DFT results

Task: estimate the TM result for zinc-blende magnesium selenide ((111) biaxial strain, ε = -1.2%).
Answer: strain energy per atom 2.084 meV/atom and average in-plane normal stress (+ tensile, − compressive) -1.073 GPa